Relaxed structures from a DFT study of the reaction O-H* + SnCl4 → O-SnCl3* + HCl (first ligand exchange) on hydroxylated monoclinic HfO2(-111), with 2.3 terminal OH and 2.3 bridging OH per nm²

They can include metastable forms, forms that only their symmetry keeps from distorting, and reference structures, such as a clean host or a free molecule. Many lattices were held, and may come from another functional. Learned potentials proposed many of the starting structures, and made any amorphous part.

A slab (3 Cl, 11 H, 36 Hf, 78 O and 1 Sn atoms), relaxed in r2SCAN+rVV10 with the first 45 atoms held:
129
Lattice="11.8704 0 0 -4.9449 11.0328 0 0 0 27.5" pbc="T T F"
H 5.751 0.775 6.004
H 0.148 4.439 6
H 6.411 8.122 6.001
O 6.536 0.742 6.556
O 0.933 4.409 6.553
O 7.196 8.091 6.554
H 7.313 2.317 6.789
H 1.708 5.995 6.787
H -3.897 9.674 6.787
O 7.827 3.063 7.194
O 2.221 6.74 7.193
O -3.384 10.418 7.194
O 10.59 0.437 7.717
O 4.985 4.115 7.717
O -0.62 7.793 7.717
O 4.18 0.523 7.891
O -1.425 4.201 7.891
O 4.84 7.878 7.891
O 1.743 1.992 8.309
Hf 9.5 2.307 8.263
O 8.008 5.67 8.308
Hf 3.895 5.984 8.263
O 2.403 9.348 8.307
Hf -1.71 9.662 8.263
Hf 6.26 0.164 8.485
O 8.253 0.694 8.528
Hf 3.756 2.563 8.468
Hf 0.655 3.841 8.484
O 2.648 4.372 8.528
Hf -1.849 6.241 8.467
Hf 6.92 7.519 8.484
O -2.957 8.05 8.527
Hf 4.416 9.918 8.467
Hf 0.508 0.409 8.787
Hf 6.774 4.087 8.787
Hf 1.168 7.764 8.787
O 5.817 2.115 9.188
O 0.213 5.793 9.187
O 6.478 9.47 9.187
O -0.555 2.245 9.378
O 5.71 5.923 9.378
O 0.105 9.6 9.378
O 8.502 3.201 9.728
O 2.897 6.879 9.728
O -2.708 10.556 9.728
O 3.697 2.756 10.432
O -1.907 6.447 10.437
O 4.359 10.12 10.433
O 6.604 0.147 10.784
O 1.006 3.821 10.782
O 7.278 7.508 10.791
O 0.209 0.293 10.939
O 6.476 3.981 10.937
O 0.864 7.659 10.94
Hf 5.493 1.977 11.289
Hf -0.117 5.658 11.297
Hf 6.152 9.334 11.292
Hf -0.269 2.274 11.537
Hf 5.998 5.962 11.538
O 4.224 0.412 11.632
O -1.381 4.086 11.61
O 4.884 7.772 11.607
Hf 0.385 9.636 11.574
O 9.623 1.682 11.665
O 4.019 5.367 11.665
Hf 2.901 7.179 11.746
O -1.589 9.032 11.68
Hf 8.512 3.492 11.75
Hf -2.692 10.842 11.756
Hf 8.356 0.122 11.976
Hf 2.756 3.803 11.966
Hf -2.837 7.461 12.002
O 1.775 1.781 12.356
O 8.039 5.477 12.361
O 2.414 9.163 12.351
O 7.231 1.946 12.495
O 1.633 5.634 12.488
O -3.974 9.304 12.515
O 4.558 3.024 12.824
O 5.203 10.366 12.836
O -1.056 6.662 12.855
O -0.282 2.529 13.563
O 5.99 6.224 13.568
O 0.332 9.87 13.622
O 8.794 3.498 13.901
O 3.207 7.203 13.9
O 2.421 3.68 14.044
O -2.39 10.847 13.969
O -3.138 7.352 14.115
O 3.085 11.022 14.072
Hf 1.464 1.689 14.494
Hf 7.729 5.352 14.496
Hf 2.112 9.039 14.492
O 5.594 1.413 14.743
O -0.006 5.048 14.738
O 6.241 8.755 14.712
Hf 7.593 1.93 14.801
Hf 4.492 3.253 14.78
Hf 1.993 5.604 14.779
Hf -3.675 9.295 14.775
Hf 5.129 10.573 14.8
Hf -1.086 6.818 14.854
O 0.911 7.432 14.945
O 0.224 0.1 14.983
Hf -1.269 3.443 15.032
O 6.512 3.78 14.992
Hf 4.992 7.153 15.026
Hf -0.585 10.906 15.126
O 9.66 1.564 15.401
O 4.06 5.262 15.385
O 3.261 1.745 15.499
O -2.36 5.275 15.532
O -1.552 8.913 15.578
O 3.924 9.013 15.554
O 0.422 2.706 16.077
O 6.68 6.398 16.082
O 1.148 10.064 16.061
H 0.941 3.46 16.478
H 7.184 7.136 16.506
H 1.646 10.786 16.526
O 7.309 1.36 16.729
O 1.719 4.971 16.692
O -3.879 8.726 16.733
H 8.076 1.355 17.309
H 2.488 4.943 17.268
Sn -2.154 8.754 17.643
Cl -0.707 6.86 17.65
Cl -1.223 10.968 17.796
Cl -2.763 8.614 19.889

A slab (3 Cl, 11 H, 36 Hf, 78 O and 1 Sn atoms), relaxed in r2SCAN+rVV10 with the first 45 atoms held:
129
Lattice="11.8704 0 0 -4.9449 11.0328 0 0 0 27.5" pbc="T T F"
H 5.751 0.775 6.004
H 0.148 4.439 6
H 6.411 8.122 6.001
O 6.536 0.742 6.556
O 0.933 4.409 6.553
O 7.196 8.091 6.554
H 7.313 2.317 6.789
H 1.708 5.995 6.787
H -3.897 9.674 6.787
O 7.827 3.063 7.194
O 2.221 6.74 7.193
O -3.384 10.418 7.194
O 10.59 0.437 7.717
O 4.985 4.115 7.717
O -0.62 7.793 7.717
O 4.18 0.523 7.891
O -1.425 4.201 7.891
O 4.84 7.878 7.891
O 1.743 1.992 8.309
Hf 9.5 2.307 8.263
O 8.008 5.67 8.308
Hf 3.895 5.984 8.263
O 2.403 9.348 8.307
Hf -1.71 9.662 8.263
Hf 6.26 0.164 8.485
O 8.253 0.694 8.528
Hf 3.756 2.563 8.468
Hf 0.655 3.841 8.484
O 2.648 4.372 8.528
Hf -1.849 6.241 8.467
Hf 6.92 7.519 8.484
O -2.957 8.05 8.527
Hf 4.416 9.918 8.467
Hf 0.508 0.409 8.787
Hf 6.774 4.087 8.787
Hf 1.168 7.764 8.787
O 5.817 2.115 9.188
O 0.213 5.793 9.187
O 6.478 9.47 9.187
O -0.555 2.245 9.378
O 5.71 5.923 9.378
O 0.105 9.6 9.378
O 8.502 3.201 9.728
O 2.897 6.879 9.728
O -2.708 10.556 9.728
O 3.696 2.761 10.433
O -1.905 6.447 10.437
O 4.359 10.122 10.433
O 6.603 0.148 10.783
O 1.008 3.82 10.784
O 7.279 7.508 10.79
O 0.21 0.294 10.938
O 6.475 3.981 10.938
O 0.864 7.659 10.94
Hf 5.491 1.979 11.289
Hf -0.114 5.657 11.296
Hf 6.15 9.334 11.291
Hf -0.268 2.274 11.536
Hf 5.998 5.963 11.538
O 4.225 0.411 11.632
O -1.379 4.085 11.609
O 4.881 7.773 11.602
Hf 0.386 9.636 11.573
O 9.624 1.682 11.664
Hf 8.512 3.492 11.749
O 4.02 5.369 11.674
Hf 2.9 7.18 11.748
O -1.588 9.03 11.678
Hf -2.691 10.839 11.754
Hf 8.356 0.123 11.975
Hf 2.755 3.806 11.977
Hf -2.838 7.46 12
O 1.778 1.779 12.356
O 8.044 5.475 12.359
O 2.413 9.165 12.351
O 7.232 1.947 12.494
O 1.632 5.635 12.489
O -3.974 9.303 12.512
O 4.551 3.019 12.827
O 5.203 10.367 12.834
O -1.054 6.659 12.856
O -0.277 2.53 13.565
O 6.009 6.25 13.561
O 0.329 9.862 13.624
O 8.802 3.497 13.897
O 3.201 7.216 13.905
O -2.387 10.839 13.967
O 2.406 3.674 14.061
O -3.131 7.358 14.115
O 3.087 11.023 14.073
Hf 1.474 1.682 14.486
Hf 7.728 5.353 14.493
Hf 2.114 9.04 14.495
O 5.602 1.406 14.744
O 6.24 8.758 14.706
Hf 7.597 1.93 14.802
Hf 4.494 3.249 14.784
O -0.006 5.05 14.758
Hf 2.008 5.61 14.799
Hf -1.085 6.818 14.849
Hf -3.68 9.296 14.771
Hf 5.129 10.573 14.8
O 0.225 0.103 14.979
Hf -1.269 3.445 15.025
O 6.52 3.777 14.982
Hf 4.993 7.152 15.025
O 0.906 7.433 14.957
Hf -0.579 10.905 15.127
O 4.092 5.246 15.303
O 9.667 1.567 15.405
O 3.262 1.731 15.496
O -2.362 5.274 15.527
O -1.552 8.915 15.603
O 3.927 9.017 15.555
O 0.436 2.706 16.086
O 6.681 6.397 16.08
O 1.151 10.063 16.066
H 0.986 3.412 16.495
H 7.179 7.131 16.511
H 1.65 10.786 16.528
O 7.314 1.359 16.728
O 1.871 5.154 16.746
O -3.897 8.752 16.734
H 8.079 1.355 17.311
H 1.185 5.495 17.327
Sn -2.178 8.801 17.647
Cl -0.799 6.831 17.689
Cl -1.198 10.985 17.811
Cl -2.777 8.658 19.893

A slab (3 Cl, 11 H, 36 Hf, 78 O and 1 Sn atoms), relaxed in r2SCAN+rVV10 with the first 45 atoms held:
129
Lattice="11.8704 0 0 -4.9449 11.0328 0 0 0 27.5" pbc="T T F"
H 5.751 0.775 6.004
H 0.148 4.439 6
H 6.411 8.122 6.001
O 6.536 0.742 6.556
O 0.933 4.409 6.553
O 7.196 8.091 6.554
H 7.313 2.317 6.789
H 1.708 5.995 6.787
H -3.897 9.674 6.787
O 7.827 3.063 7.194
O 2.221 6.74 7.193
O -3.384 10.418 7.194
O 10.59 0.437 7.717
O 4.985 4.115 7.717
O -0.62 7.793 7.717
O 4.18 0.523 7.891
O -1.425 4.201 7.891
O 4.84 7.878 7.891
O 1.743 1.992 8.309
Hf 9.5 2.307 8.263
O 8.008 5.67 8.308
Hf 3.895 5.984 8.263
O 2.403 9.348 8.307
Hf -1.71 9.662 8.263
Hf 6.26 0.164 8.485
O 8.253 0.694 8.528
Hf 3.756 2.563 8.468
Hf 0.655 3.841 8.484
O 2.648 4.372 8.528
Hf -1.849 6.241 8.467
Hf 6.92 7.519 8.484
O -2.957 8.05 8.527
Hf 4.416 9.918 8.467
Hf 0.508 0.409 8.787
Hf 6.774 4.087 8.787
Hf 1.168 7.764 8.787
O 5.817 2.115 9.188
O 0.213 5.793 9.187
O 6.478 9.47 9.187
O -0.555 2.245 9.378
O 5.71 5.923 9.378
O 0.105 9.6 9.378
O 8.502 3.201 9.728
O 2.897 6.879 9.728
O -2.708 10.556 9.728
O 3.708 2.777 10.428
O -1.912 6.444 10.432
O 4.372 10.141 10.448
O 6.627 0.152 10.798
O 1.003 3.824 10.767
O 7.271 7.523 10.793
O 0.204 0.289 10.945
O 6.475 3.985 10.942
O 0.862 7.657 10.935
Hf 5.505 1.981 11.29
Hf -0.115 5.649 11.283
Hf 6.133 9.346 11.314
Hf -0.272 2.279 11.542
Hf 0.391 9.64 11.531
O 4.22 0.418 11.568
O -1.385 4.09 11.602
Hf 6.001 5.968 11.559
O 4.874 7.767 11.591
O 9.631 1.678 11.71
O 4.03 5.363 11.7
Hf 2.902 7.169 11.747
O -1.599 9.041 11.686
Hf -2.694 10.862 11.736
Hf 8.506 3.511 11.769
Hf 8.379 0.112 12.024
Hf 2.753 3.795 11.966
Hf -2.854 7.457 11.98
O 1.764 1.803 12.328
O 2.43 9.149 12.347
O 8.022 5.491 12.372
O 7.242 1.962 12.505
O 1.623 5.615 12.476
O -3.983 9.302 12.554
O 4.539 2.993 12.827
O -1.065 6.679 12.827
O 5.221 10.282 12.931
O 0.387 9.938 13.547
O -0.276 2.564 13.565
O 6.016 6.332 13.592
O 8.798 3.555 13.932
O 3.151 7.163 13.898
O -2.362 10.917 13.882
O 8.029 0.019 14.098
O 2.411 3.648 14.055
O -3.17 7.363 14.097
Hf 1.468 1.711 14.485
Hf 2.108 9.044 14.474
Hf 7.701 5.424 14.59
O 5.608 1.413 14.72
O -0.021 5.073 14.696
Hf -3.527 9.337 14.697
Hf 7.596 1.959 14.797
Hf 4.487 3.206 14.787
Hf 1.957 5.591 14.775
Hf -1.105 6.885 14.787
O 0.268 0.096 14.863
Hf 5.15 10.627 14.942
Hf -1.269 3.488 15.03
O 6.492 3.795 14.987
O 0.888 7.452 14.987
Hf -0.569 10.868 15.028
Hf 4.898 7.082 15.068
O 6.347 8.763 15.247
O 4.045 5.206 15.304
O -1.522 8.948 15.326
O 9.667 1.607 15.403
O 3.917 9.006 15.379
O 3.268 1.664 15.56
O -2.327 5.363 15.582
O 0.421 2.716 16.072
O 6.725 6.421 16.13
O 1.084 10.082 16.076
H 0.94 3.449 16.5
H 1.61 10.831 16.48
O 7.307 1.33 16.71
O 1.701 5.014 16.698
O -3.53 9.067 16.829
H 8.068 1.274 17.297
H 2.453 5.051 17.298
Sn 6.621 8.1 17.345
H -2.703 8.841 17.268
Cl 4.331 7.21 17.693
Cl 5.641 10.374 17.681
Cl 7.473 7.441 19.405

A slab (3 Cl, 11 H, 36 Hf, 78 O and 1 Sn atoms), relaxed in r2SCAN+rVV10 with the first 45 atoms held:
129
Lattice="11.8704 0 0 -4.9449 11.0328 0 0 0 27.5" pbc="T T F"
H 5.751 0.775 6.004
H 0.148 4.439 6
H 6.411 8.122 6.001
O 6.536 0.742 6.556
O 0.933 4.409 6.553
O 7.196 8.091 6.554
H 7.313 2.317 6.789
H 1.708 5.995 6.787
H -3.897 9.674 6.787
O 7.827 3.063 7.194
O 2.221 6.74 7.193
O -3.384 10.418 7.194
O 10.59 0.437 7.717
O 4.985 4.115 7.717
O -0.62 7.793 7.717
O 4.18 0.523 7.891
O -1.425 4.201 7.891
O 4.84 7.878 7.891
O 1.743 1.992 8.309
Hf 9.5 2.307 8.263
O 8.008 5.67 8.308
Hf 3.895 5.984 8.263
O 2.403 9.348 8.307
Hf -1.71 9.662 8.263
Hf 6.26 0.164 8.485
O 8.253 0.694 8.528
Hf 3.756 2.563 8.468
Hf 0.655 3.841 8.484
O 2.648 4.372 8.528
Hf -1.849 6.241 8.467
Hf 6.92 7.519 8.484
O -2.957 8.05 8.527
Hf 4.416 9.918 8.467
Hf 0.508 0.409 8.787
Hf 6.774 4.087 8.787
Hf 1.168 7.764 8.787
O 5.817 2.115 9.188
O 0.213 5.793 9.187
O 6.478 9.47 9.187
O -0.555 2.245 9.378
O 5.71 5.923 9.378
O 0.105 9.6 9.378
O 8.502 3.201 9.728
O 2.897 6.879 9.728
O -2.708 10.556 9.728
O 3.708 2.777 10.428
O -1.912 6.444 10.432
O 4.373 10.141 10.448
O 6.628 0.152 10.798
O 1.003 3.824 10.768
O 7.271 7.523 10.793
O 0.204 0.289 10.945
O 6.475 3.985 10.942
O 0.862 7.656 10.935
Hf 5.506 1.981 11.29
Hf -0.115 5.649 11.283
Hf 6.134 9.346 11.314
Hf -0.272 2.279 11.542
Hf 0.391 9.64 11.531
O 4.22 0.418 11.567
O -1.385 4.091 11.602
Hf 6.001 5.968 11.559
O 4.874 7.767 11.591
O 9.632 1.678 11.71
O 4.03 5.363 11.7
Hf 2.903 7.169 11.747
O -1.599 9.042 11.685
Hf -2.693 10.863 11.736
Hf 8.507 3.51 11.769
Hf 8.379 0.111 12.023
Hf 2.754 3.795 11.967
Hf -2.854 7.457 11.98
O 1.764 1.803 12.328
O 2.43 9.149 12.347
O 8.022 5.491 12.372
O 7.242 1.962 12.506
O 1.623 5.615 12.476
O -3.983 9.302 12.554
O 4.539 2.992 12.828
O -1.065 6.679 12.827
O 5.222 10.282 12.932
O 0.388 9.939 13.547
O -0.276 2.565 13.565
O 6.016 6.333 13.593
O 8.798 3.555 13.933
O 3.152 7.164 13.898
O -2.361 10.917 13.881
O 8.03 0.018 14.098
O 2.412 3.649 14.056
O -3.169 7.364 14.097
Hf 1.468 1.712 14.485
Hf 2.109 9.045 14.475
Hf 7.702 5.424 14.59
O 5.608 1.413 14.721
O -0.02 5.074 14.696
Hf -3.527 9.338 14.695
Hf 7.597 1.959 14.797
Hf 4.487 3.206 14.788
Hf 1.957 5.592 14.775
Hf -1.104 6.885 14.787
O 0.268 0.097 14.861
Hf 5.151 10.627 14.942
Hf -1.268 3.488 15.03
O 6.492 3.796 14.988
O 0.889 7.452 14.987
Hf -0.568 10.867 15.028
Hf 4.899 7.083 15.07
O 6.347 8.764 15.246
O 4.045 5.207 15.307
O -1.521 8.948 15.326
O 9.667 1.607 15.402
O 3.917 9.006 15.382
O 3.268 1.664 15.559
O -2.326 5.364 15.581
O 0.422 2.717 16.071
O 6.727 6.423 16.131
O 1.084 10.083 16.076
H 0.94 3.452 16.5
H 1.611 10.832 16.48
O 7.309 1.324 16.708
O 1.699 5.015 16.698
O -3.529 9.076 16.826
H 8.07 1.267 17.295
H 2.45 5.05 17.3
Sn 6.626 8.103 17.345
H -2.699 8.851 17.263
Cl 4.34 7.212 17.699
Cl 5.644 10.377 17.68
Cl 7.494 7.459 19.405
